Fe4PtNi [Cmmm]; DFT (PBEsol); density of electronic states g(E) within roughly 0.2 eV on either side of the Fermi level: 0.948 states/eV per atom; spin polarization around the Fermi energy: -19.02 %; largest local spin magnetic moment μ_spin: 2.575 μ_B
Ni2SSe [P42/mcm]; DFT (PBEsol); density of electronic states g(E) within roughly 0.4 eV on either side of the Fermi level: 0.728 states/eV per atom; energy relative to the P-4m2 ordering: -2.749 meV atom⁻¹
YGa3Al2N6 [#21]; DFT (PBEsol); average volume per atom: 12.0 Å^3/atom
Rb5RhSeO2 [#123]; BEEF-vdW; polycrystalline shear modulus in the Voigt-Reuss-Hill approximation: 9.52 GPa; Young's modulus (Voigt–Reuss–Hill average): 24.48 GPa; C11: 34.61 GPa; C12: 6.40 GPa; C13: 11.40 GPa; C33: 48.10 GPa
BaMoS4 [I41/a]; DFT (PBEsol) (remark: doubtful); mean electronic dielectric constant ε∞: 7.064; isotropically averaged refractive index n(λ → ∞): 2.658
Ti4AgAl5 [#123]; MACE-MPA-0 (machine-learned potential); C44: 71.25 GPa; ν (Hill average): 0.291; longitudinal sound velocity vl (polycrystalline): 6.624 km s⁻¹; polycrystalline transverse sound velocity: 3.595 km s⁻¹; Debye temperature from elastic constants: 472.6 K
LuBr3 [#176]; hybrid DFT (HSE06); theoretical VBM–CBM gap: 4.47 eV
TiMo4Cu [F-43m]; MACE-MPA-0 (machine-learned potential); formation enthalpy: 0.35 eV per atom
SrZn7O8 [#156]; r2SCAN+rVV10; theoretical VBM–CBM gap: 1.36 eV
V2AlC MAX phase, biaxially strained by +0.75% in the (10-10) plane; DFT (r2SCAN); c: 13.22 Å; density: 4.891 g/cc; mean nearest-neighbour (NN) spacing: 2.193 Å; shortest bond length from V to its first coordination sphere: 2.011 Å; maximum first-shell bond length around vanadium: 2.020 Å; strain along the (10-10) plane normal: -0.412 % [experiment: unstrained V2AlC (MAX phase, P63/mmc): a = 2.91, c = 13.1 Å (single crystal); unstrained V2AlC (P63/mmc): density 4.87 g/cm³ (theoretical density from lattice parameters)]
Hf6CdBi2 [#189]; DFT (PBEsol); lowest zone-center optical phonon frequency (negative if imaginary): 65.70 1/cm
W2Pt2S3Se5 [#6]; r2SCAN+rVV10; average volume per atom: 20.6 Å^3/atom
La2BiAlO6 [I4/m]; DFT-LDA; theoretical VBM–CBM gap: 1.75 eV
B4NP2As [#6]; DFT (PBEsol); formation enthalpy: -0.22 eV per atom
WAlO4 [#12], biaxially strained by +3% in the (100) plane; hybrid DFT (HSE06); theoretical direct band gap: 2.329 eV; E_strained − E_unstrained: 23.39 meV atom⁻¹; mean in-plane normal stress in the tension-positive convention: 12.68 GPa
calcite-type FeBO3 [#167], ε_[0001] = -2%, uniaxial; DFT (PBEsol) (remark: doubtful); effective mass of electrons: 1.72 m_e